Simulation summary

Formula & Symmetry & Case & Theory & Remark & Result \\
\hline
AlH(CH3)I adsorbed on Al/Cu-terminated θ-CuAl2(101) & - & - & rev-vdW-DF2 & - & C-H bond length within the adsorbate 1.10 Å; Al-H bond length within the adsorbate 1.72 Å; Al-I bond length within the adsorbate 2.90 Å \\
SiO$_2$ layer on the 4H-SiC(1$\bar{1}$00) surface & - & C atom (bonded to 4 Si at 1.88 to 1.92 Å; 4.8 Å from the defect's centre; 1.0 Å into the 4H-SiC from the interface) at interstitial H (charge +1; 1.3 Å into the amorphous SiO2 from the interface) in a stack & PBEsol ΔSCF on HSE06 geometries & atoms' shifts narrowly missed their lab check; one small model of the interface & core-level C 1s binding-energy shift (relative to the same atom without the defect) 0.36 eV; initial-state part of the C 1s shift (relative to the same atom without the defect) 0.37 eV; final-state (screening) part of the C 1s shift (relative to the same atom without the defect) -0.01 eV \\
t-phase HfO$_2$ (space group P42/nmc) with 6.25 cation% Y and 3.12 cation% Mo & - & zero pressure, one Hf$_{29}$Y$_2$MoO$_{64}$ SQS & DFT (r2SCAN) & not checked against measurements & computed band gap (counting any defect levels) 2.69 eV \\
monoclinic ZrO2 & P21/c & Ge on Zr's site next to Sr on Zr's site, in its lowest form at each charge & DFT (r2SCAN) & the pair may not be bound; not checked against measurements & lowest principal value of the elastic dipole (positive if it expands the crystal) (charge -4, Fermi level at the valence band top) 19.9 eV; middle principal value of the elastic dipole (positive if it expands the crystal) (charge -4, Fermi level at the valence band top) 28.3 eV; highest principal value of the elastic dipole (positive if it expands the crystal) (charge -4, Fermi level at the valence band top) 43.7 eV \\
gaseous YPhCl2 & - & name: dichloro(phenyl)yttrium & ωB97M-V//ωB97X-D3(BJ) & - & change in the cation's energy on relaxing from the neutral's geometry (the cation is rearranged) -1.58 eV; change in the anion's energy on relaxing from the neutral's geometry (the anion is rearranged) -0.31 eV \\
the reactant complex of the gas-phase abstraction Rh(MeCp)(chd) + OH → Rh(cyclo[CH2CHCHCHCHCH])(MeCp) + H2O & - & doublet; chd: 1,3-cyclohexadiene & r2SCAN-D4//ωB97X-D3(BJ) & not checked against measurements & enthalpy at 298 K relative to the separated reactants -139.8 kJ/mol \\
Ge dangling bond back-bonded to three Ge atoms near the GeO$_2$/Ge(111) interface & - & 1.0 Å into the Ge from interface 1, total charge 0, reaction: Ge• + H2 → Ge-H + H & hybrid DFT (HSE06) & one path at one site in one model; the released atom ends up bonded, not free; may include a change elsewhere in the stack; not checked against measurements & reverse barrier 0.96 eV \\
monoclinic HfO$_2$ & #14 & In-for-Hf substitution next to a Ti-for-Hf substitution, charge-state-specific ground-state geometry & DFT (r2SCAN) & the pair may not be bound; its two charges lie on unlike sites or axes; one charge would lose its carrier to a band; not checked against measurements & transition level above valence band (-2/-3) 4.63 eV; pressure coefficient of the transition level's height above the valence band (-2/-3) 34 meV/GPa; pressure coefficient of the transition level's depth below the conduction band (-2/-3) -29 meV/GPa \\